DFT results

At the PBEsol level, a NiPdSi₂(001) slab in P2₁, No. 4 (4.6 Å film) shows an average nearest-neighbor distance ⟨d_NN⟩ of 2.382 Å, an extent of the slab's atomic coordinates along the surface normal of 2.615 Å and a closest atom–atom distance of 2.359 Å.
According to LDA, a zinc blende ZnTe(110) slab (10.6 Å film) has an average nearest-neighbor distance ⟨d_NN⟩ of 2.554 Å, an extent of the slab's atomic coordinates along the surface normal of 8.830 Å and a closest atom–atom distance of 2.532 Å.
At the LDA level, a two-dimensional structure of BiAs₂Sb₃Se₄Te₅ shows an average nearest-neighbor distance ⟨d_NN⟩ of 2.812 Å, a thickness excluding van der Waals radii of 7.002 Å, an a of 4.032 Å, a cell parameter along the b axis of 21.06 Å, an average distance from Bi to its 6 nearest neighbors of 2.992 Å and an average distance from As to its 6 nearest neighbors of 2.818 Å.
At the PBEsol level, the (010) surface of MnFeP2 in Pmn21 (5.2 Å film) shows an average nearest-neighbor distance ⟨d_NN⟩ of 2.250 Å, an extent of the slab's atomic coordinates along the surface normal of 4.428 Å and a closest atom–atom distance of 2.229 Å.